Simulation summary

With rev-vdW-DF2, we obtain for the band of the antisymmetric Si-C stretch of CH3 bonded to Si (mixed with the rock of CH3 bonded to Si; one mode per cell) at the reacting site after the step O-H* + SiMe3(NMe2) → O-SiMe3* + HNMe2 on hydroxylated α-Al₂O₃(11̄02) (4.1 terminal OH/nm², 4.1 bridging OH/nm²) (A_cell = 1.2 nm²) (remark: such values missed their lab check in r2SCAN+rVV10; the product may have lower forms) a harmonic frequency ω of 671 cm-1.
Calculations on the band of the bend of OH bonded to two Hf (the higher in wavenumber of 2 such; one mode per cell) at the reacting site before the step O-H* + AlMe3 → O-AlMe2* + CH4 on hydroxylated m-HfO₂(1̄11) surface (OH coverage: 2.3 nm⁻² terminal, 2.3 nm⁻² bridging) (A_cell = 1.3 nm²) with r²SCAN+rVV10 (remark: such values missed their lab check in r2SCAN+rVV10) yield a harmonic frequency ω of 1088 cm-1 and a harmonic freq. (deuterated, H → D) of 789 cm-1.
Calculations on the band of the O-H stretch of hydrogen-bonded OH bonded to Hf and Si (one mode per cell) at the reacting site before the step O-HfCl3* + iPrOH → O-HfCl2(OiPr)* + HCl (earlier: HfCl4 binds at O-H and loses Cl as HCl) on α-cristobalite SiO₂(101) slab bearing 4.9 single silanols (≡Si-OH) per square nanometer of surface (A_cell = 1.6 nm²) with r²SCAN+rVV10 (remark: such values missed their lab check in r2SCAN+rVV10) yield a harmonic frequency ω of 3537 cm-1 and a harmonic freq. (deuterated, H → D) of 2576 cm-1.
Calculations on the band of the Ge-Si stretch of SiH2 bonded to Cl and Ge (one mode per cell) at the reacting site after the step SiH2Cl2(g) → SiH2Cl* + Cl* (at two bonded surface atoms (bare Ge and bare Ge)) on otherwise H-covered Si(110) (1.3 nm² cell) with r²SCAN+rVV10 (remark: the product may have lower forms; less sure, as it couples to atoms that were held) yield a harmonic frequency ω of 338 cm-1 and a harmonic freq. (deuterated, H → D) of 326 cm-1.